compound	space group	system	functional	remark	result
trigonal Al2Br3P3Si2	P31m	-	sX-LDA	-	calculated electronic band gap 2.58 eV
Au3Sb2	-	(0001) thin film, thickness: approx. 8 Å	PBEsol+SOC	doubtful	work function 4.61 eV
Hf2Fe3Sn	P63/mmc	neutral Sn vacancy, 36-atom cell	PBEsol+DMFT	-	largest long-lived d-shell local moment in the paramagnetic state 1.522 μ_B; largest equal-time local magnetic moment of any d shell 2.238 μ_B
tetragonal Cu2NbZr3	P4/mmm	-	SOGGA11	-	density of electronic states g(E) within roughly 0.4 eV on either side of the Fermi level 1.175 states/eV per atom
tetragonal ordered RuGe0.125Si0.875	P4/mmm	neutral ruthenium-site vacancy (next to 8 Si), 32-atom supercell, elemental reference states	DFT-HSE06	doubtful: it includes the strain energy of another functional's geometry	formation enthalpy 3.25 eV
cubic AsB4P3	P-43m	-	DFT-HSE06	-	calculated electronic band gap 1.90 eV
InGaAl2P4	I-42m	(100) surface, 5.6 Å film	DFT-HSE06	-	calculated electronic band gap 1.78 eV
tetragonal TiV5W2	I4/mmm	substitutional zirconium impurity at the titanium site, on 1 of 4 sublattice sites	r2SCAN+SOC	-	density of electronic states g(E) within roughly 0.4 eV on either side of the Fermi level 1.345 states/eV per atom
O3Pb2	-	(001) thin film, thickness: approx. 9 Å	HISS	-	calculated Eg (direct) 1.943 eV
monoclinic NiC4N2H8O4	C2/m	two-dimensional structure, 1L	DFT-r2SCAN	-	maximum spin magnetic moment on a single atom 1.672 μ_B
Ta2CrS6	C2/m	-	DFT-r2SCAN	doubtful: it includes the strain energy of another functional's geometry	formation enthalpy -1.13 eV/atom
tetragonal MgNbZn2 (110) surface	P4/mmm	4.1 Å slab	mBEEF	-	calculated electronic band gap 0.00 eV